Simulation summary

Formula, Case, Functional, Remark, Result
clean tungsten (110) surface, "reaction MoCl5 → MoCl4* + Cl* at a full inhibitor layer of 1-hexyne (bound by BuCCH → C6H9* + ½ H2; 5.4 per nm²), less one molecule per cell,, 1.48 nm² cell, gas at 10 Pa", transition-state theory on rev-vdW-DF2//r2SCAN+rVV10, "not checked against measurements; an unconfirmed saddle; other bonds change too; the inhibitors move aside, over an unknown barrier; the top may be a constrained point on the way into the layer; with estimated vibrations", log10 of the reverse rate constant in s⁻¹ (400 °C) 11.4
amorphous Al2O3 surface bearing 7.2 OH groups per nm², "reaction O-H* + Hf(OtBu)4 → O-Hf(OtBu)3* + tBuOH (Hf(OtBu)4 = tetrakis(tert-butoxo)hafnium), 2.22 nm² cell, gas at 10 Pa", transition-state theory on ωB97M-V//r2SCAN+rVV10, "r2SCAN+rVV10 missed its lab check on sticking probabilities; an approximate top, which may be no true saddle; one patch of a glass that a learned potential made; other bonds change too; the slab has a lower form", log10 of the reverse rate constant in s⁻¹ (250 °C) 9.6; log10 of the reaction probability per collision (250 °C) 0.0